{"compound": "amorphous oxide of In and Ga in the atomic ratio 1:5", "system": "Ga atom (bonded to 4 O; to 5 O without the defect; 2.47 Å from the defect) at an O vacancy holding one H (charge +1; as H on metal; the missing O was bonded to 4 Ga; nearest metals Ga at 1.9 Å, Ga at 2.1 Å, Ga at 2.5 Å, Ga at 2.7 Å and Ga at 3.0 Å)", "method": "LAK on r2SCAN geometries", "remark": "such values missed their lab check; a learned potential made the glass; the structure isn't a minimum in HSE06; includes a lasting rearrangement of the glass", "C_Q (e²qQ/h) of ⁷¹Ga [MHz]": 11.6}
{"compound": "amorphous oxide of Ga and Zn in the atomic ratio 2:1", "system": "Ga atom (bonded to 4 O; 3.84 Å from the defect) at interstitial H (charge -1; as H on metal; nearest metals Zn at 1.6 Å, Zn at 1.7 Å, Zn at 2.8 Å, Ga at 3.0 Å and Zn at 3.1 Å)", "method": "LAK on r2SCAN geometries", "remark": "such values missed their lab check; a learned potential made the glass; usually not the lowest form at this charge", "C_Q (e²qQ/h) of ⁷¹Ga [MHz]": 12.9}
{"compound": "amorphous In-Ga oxide (In:Ga = 1:2)", "system": "Ga atom (bonded to 5 O; 3.64 Å from the defect) at an O vacancy holding one H (charge +1; as H on metal; the missing O was bonded to 3 Ga; nearest metals Ga at 1.9 Å, Ga at 1.9 Å, Ga at 2.6 Å, In at 3.2 Å and Ga at 3.3 Å)", "method": "r2SCAN", "remark": "such values missed their lab check; a learned potential made the glass", "C_Q (e²qQ/h) of ⁷¹Ga [MHz]": -17.1, "η_Q": 0.29}
{"compound": "amorphous In-Ga-Zn-O (In:Ga:Zn = 1:1:2)", "system": "Ga atom (bonded to 5 O; 3.72 Å from the defect) at interstitial H (charge -1; as a hydroxyl; nearest metals Zn at 2.4 Å, Zn at 2.5 Å, Zn at 2.6 Å, Zn at 2.7 Å and In at 2.8 Å)", "method": "r2SCAN", "remark": "such values missed their lab check; a learned potential made the glass; it may ionize in a larger cell; metals trap two of the electrons, and in HSE06 such forms are almost never as stable as charge +1", "C_Q (e²qQ/h) of ⁷¹Ga [MHz]": -18.9, "η_Q": 0.65}